{"compound": "HfZrRe2Si2", "space_group": "P-62m", "method": "GGA-PBE", "cell volume per atom [Å^3/atom]": 16.0}
{"compound": "Mn2CaSr3O6", "space_group": "#8", "method": "PBE+U", "formation energy from the elements [eV/atom]": -2.65}
{"compound": "K2V8O17", "space_group": "C2/m", "method": "r²SCAN", "net spin moment [μB per atom]": 0.30}
{"compound": "vacancy-ordered double perovskite TiRb2Cl6", "method": "r²SCAN", "Voigt-Reuss-Hill Poisson ratio ν_VRH": 0.272, "polycrystalline longitudinal sound velocity [km s⁻¹]": 3.041, "S-wave velocity of the polycrystalline material [km s⁻¹]": 1.702, "Debye temperature ΘD from the average sound velocity [K]": 186.6}